First-principles data

Calculations on the reaction Sr-O + H2 → Sr-H + H-O of one molecule with one Sr-O bond in vitreous SrTiO3 (at one 2.36 Å bond picked as typical, with the attacked Sr bonded to 8 O, and the leaving O to 1 Ti and 3 Sr at angles of 102°, 110° and 118° to the bond) with PBE0-D3(BJ) on r2SCAN+rVV10 geometries (remark: the same calculation in r2SCAN+rVV10 missed its lab check on reaction energies; a learned potential made the glass; other bonds change too; the search is unsure in glasses with a metal; reducing the cations instead may be far more favourable; the attacked bond doesn't fully break) yield a reaction energy (from the free gas and the empty glass, negative if favourable) of 1.26 eV. Calculations on H loss from cyclo[CCHCH2CH2CHCHCH2CH]* to the surface, giving cyclo[CCH2CH2CHCCHCH2CH]* + H*, on Pt(111) with rev-vdW-DF2 (remark: not checked against measurements) yield a reaction energy (each species adsorbed separately) of -0.28 eV. Calculations on H elimination from adsorbed cyclo[C(CH3)(SiH2)CHCHCHCH] to cyclo[C(CH3)(SiH)CHCHCHCH]* and H* on the ZrSi2(021) surface terminated by Si (axes c < a < b) with RPBE//rev-vdW-DF2 (remark: not checked against measurements) yield a reaction energy (each species adsorbed separately) of -0.32 eV. With optB88-vdW//rev-vdW-DF2, we obtain for the reaction Ni(tmeda)Cl2* + AlI3* → Ni(tmeda)Cl* + AlClI3* on Al-terminated NiAl(100) (tmeda: tetramethylethylenediamine) (remark: this method puts whole depositions too far uphill; an adsorbate has partly split) a reaction energy (each species adsorbed separately) of -0.37 eV. Calculations on the bond-breaking step HCOOH* → CHOH* + O* on oxygen-precovered ruthenium (10-15), 8.9 O nm⁻² (1.35 nm² cell) with rev-vdW-DF2 (remark: not checked against measurements; the layer rearranges into a higher form than its reference, and a lower one may exist; the search may have missed a lower arrangement of the layer) yield a reaction energy (each species adsorbed separately) of 0.83 eV. With rev-vdW-DF2 on r2SCAN+rVV10 geometries, we obtain for the reaction La-O + H2O → La-OH + H-O of one molecule with one La-O bond in amorphous La2O3 (at one 2.34 Å bond picked as typical, with the attacked La bonded to 7 O, and the leaving O to 4 La at angles of 96°, 102° and 102° to the bond) (remark: the same calculation in r2SCAN+rVV10 missed its lab check on reaction energies; a learned potential made the glass; other bonds change too; the search is unsure in glasses with a metal; the attacked bond doesn't fully break; the search may have missed a lower form) a reaction energy (from the free gas and the empty glass, negative if favourable) of -0.31 eV. Calculations on the dissociation of adsorbed H2 into 2 H adatoms on Ir(211) at an acetylacetonate coverage of 2.2 nm⁻² (1.82 nm² cell, acac: acetylacetonate) with RPBE//rev-vdW-DF2 (remark: not checked against measurements; it may split as it lands) yield a reaction energy (each species adsorbed separately) of -0.60 eV. With r2SCAN+rVV10//rev-vdW-DF2, we obtain for the reaction Ni(tmeda)Cl2* → NiCl2* + tmeda* on Al-terminated Ni2Al3(10-11) (tmeda: tetramethylethylenediamine) (remark: this method puts whole depositions too far uphill; may be bound too weakly, as this method favours another spin) a reaction energy (each species adsorbed separately) of -0.17 eV. With rev-vdW-DF2, we obtain for the surface reaction ZrCl4* + AlI2* → AlClI2* + ZrCl3* on Al-terminated D0_23-ZrAl3(110) (remark: this method puts whole depositions too far uphill) a reaction energy (each species adsorbed separately) of 0.55 eV. With optB88-vdW//rev-vdW-DF2, we obtain for MoOI3* → MoOI2* + I* on the Si-terminated Mo5Si3(110) surface (remark: this method puts whole depositions too far uphill) a reaction energy (each species adsorbed separately) of -0.99 eV. Calculations on the etch step O3(g) → O (on 3 Ta) + O2 (near the surface, with no covalent bond to it) (O3 breaking its O-O bond) on bare θ-TaN(0001), Ta-terminated (0.89 nm² cell) with r2SCAN+rVV10 (remark: not checked against measurements; its electronic state is in doubt; the surface is metastable, as it has a lower form) yield a reaction energy (from the separated reactants to the product) of -7.76 eV. Calculations on the reaction Si-O + NH3 → Si-NH2 + H-O of one molecule with one Si-O bond in amorphous Zn2SiO4 (at one 1.6 Å bond picked for a low transition state, with the attacked Si bonded to 4 O, and the leaving O to 1 Si and 1 Zn at an angle of 109° to the bond) with r2SCAN+rVV10 (remark: this method missed its lab check on reaction energies; a learned potential made the glass; other bonds change too; the search is unsure in glasses with a metal; includes a lasting rearrangement of the glass) yield a reaction energy (from the free gas and the empty glass, negative if favourable) of -0.37 eV.